{"compound": "cubic yttrium oxide", "space_group": "Ia-3, no. 206", "system": "Ca–Hf defect pair (Ca_Y–Hf_Y), charge -1, spin 1/2, on the Y site with 6 O at a mean 2.28 Å and the Y site with 6 O at a mean 2.28 Å, about C1 symmetry, nucleus: Y with 6 O at 2.24 to 2.39 Å, 3.8 Å from the atom with the most spin", "method": "PBEsol on HSE06 geometries", "remark": "hardly checked against measurements for such a metal; the orbital term is left out, and may be large; the isotropic part lacks core polarization", "A_iso(⁸⁹Y) [MHz]": -23.5, "⁸⁹Y dipolar hyperfine coupling constant T (A∥ = A_iso + 2T) [MHz]": -2.35}
{"compound": "short-circuited Al(001)/PbZr0.5Ti0.5O3(001)/Al(001) capacitor with a tetragonal P4mm film", "system": "16 cation planes thick, ending in (Zr,Ti)O2 below and PbO above, ordered alloy, fcc Al strained to fit the film, abrupt single-domain model, polarized toward the top interface", "method": "r²SCAN+rVV10", "remark": "not checked against measurements; an electrode reconstructed", "εzz at the film center (relative to bulk at the same in-plane lattice) [%]": 0.9}
{"compound": "a-SiO2 (4.1 OH/nm²)", "system": "band of the Si-O stretch of OH bonded to Si (mixed with the bend of OH bonded to Si; motion of the slab's own bonds; the highest in wavenumber of 3 such; one mode per cell) at the reacting site after the step O-H* + SiMe3Cl → O-SiMe3* + HCl, 1.5 nm² surface cell", "method": "rev-vdW-DF2", "remark": "such values missed their lab check in r2SCAN+rVV10; one small patch, and a learned potential made the glass; the product may have lower forms", "harmonic vibrational wavenumber ν̃ [cm⁻¹]": 1041}
{"compound": "Si3Ge (P-4m2) doped with thallium to 3.8×10²⁰ cm⁻³ (3.12% of the germanium sites)", "system": "long-range-ordered alloy, regularly spaced neutral dopants, constrained to the pristine r2SCAN cell, no SO coupling", "method": "r²SCAN", "remark": "not checked against measurements", "valence band maximum relative to the Fermi level in the undoped crystal with the same hole density and a uniform neutralising background [eV]": 0.187}
{"compound": "non-crystalline In-Zn oxide of metal composition In:Zn = 5:1", "system": "O atom (bonded to 3 In and 1 Zn at 2.04 to 2.19 Å), defect-free quenched configuration #4", "method": "r²SCAN with semicore states", "remark": "such values missed their lab check; a learned potential made the glass", "¹⁷O quadrupolar coupling constant C_Q [MHz]": 2.16}
{"compound": "amorphous multicomponent oxide with In, Ga and Zn cations in a mole ratio of 4:1:1", "system": "In atom (neighbours O at 2.07, 2.11, 2.12 and 2.29 Å; H at 2.40 Å; nearest metal Zn at 2.90 Å; 1.94 Å from the defect) at an O vacancy with one H 3.5 Å away (charge 0; as H on metal; the missing O was bonded to 2 In, 1 Ga and 1 Zn; the metals nearest to the vacant site are Zn at 1.9 Å, In at 1.9 Å, Zn at 2.7 Å, In at 2.7 Å and In at 3.5 Å)", "method": "HSE06 on r²SCAN geometries", "remark": "a learned potential made the glass; it may ionize in a larger cell; this form is never the stable one in HSE06", "l = 0 component of the spin population in the atom's PAW augmentation sphere [electrons]": 0.062, "p spin population ρp inside the atom's PAW sphere [electrons]": 0.044, "spin-up minus spin-down d occupation in the atom's PAW sphere [electrons]": 0.012}
{"compound": "isolated slab with 8 metal-atom layers built from bulk P42/nmc ZrO2 in the (101) orientation", "system": "Miller indices refer to a 3.6 × 3.6 × 5.2 Å cell, 4 O per 45 Å² cell on each surface replaced by 2 F each", "method": "r²SCAN+rVV10", "remark": "not checked against measurements; it may have no barrier to the lower form; only metastable", "(d_7,8 − d_bulk)/d_bulk for cation planes numbered from the face with higher E_vac [%]": 4.8}
{"compound": "Zn-site-doped ZnO (P63mc, [Hf]/([Hf]+[Zn]) = 6.25%, N_Hf = 2.6×10²¹ cm⁻³)", "system": "non-SOC calculation, ordered array of charge-neutral dopants, undoped r2SCAN cell parameters, dopant point group 3m", "method": "r²SCAN", "remark": "not checked against measurements; another form is close in energy, and other methods may prefer it", "electron–dopant coupling strength (RMS matrix element × cell volume, Δk = 0.60 Å⁻¹, 1.05 eV from the CB edge) [eV Å³]": 39}
{"compound": "3C-silicon carbide", "space_group": "F-43m, no. 216", "system": "substitutional Au on the Si site, 3C polytype, charge +1, spin 1, about C1 symmetry, nucleus: Au with 4 C at 2.10 to 2.12 Å, part of the defect, 2.12 Å from the atom with the most spin", "method": "r²SCAN on HSE06 geometries", "remark": "the ground state is unsure", "spin density integrated over the atom's Voronoi cell [electrons]": 0.364}
{"compound": "the reaction CH3CH2OH* → CH3CHOH* + H* on Ru(0001) precovered with 1.9 chd per nm²", "system": "1.59 nm² cell, chd: 1,3-cyclohexadiene", "method": "RPBE//rev-vdW-DF2", "reverse barrier referenced to the products adsorbed separately [eV]": 0.83}
{"compound": "AlTi2N", "space_group": "P6_3/mmc, no. 194", "system": "F_i diffusion", "method": "PBEsol on rescaled r²SCAN geometries", "remark": "not checked against measurements", "3D migration energy barrier Em without zero-point correction [eV]": 5.32, "Em for 3D diffusion (incl. r2SCAN ZPE) [eV]": 5.34}
{"compound": "Cl-covered GaN(0001), θ = 0.75 per top Ga atom", "system": "one impact of a neutral 15 eV Ar atom, incident along the surface normal, impact point 0.1 Å from the centre of the widest gap among the topmost atoms, path 0.89 Å from Ga at 0.1 Å below the top and 0.96 Å from N at 0.7 Å below the top, substrate at 0 K, snapshot at maximum force on the projectile", "method": "r²SCAN", "remark": "not checked against measurements; one trajectory, not a mean", "potential energy U, with U = 0 for the slab at rest and the projectile infinitely far away [eV]": 8.12}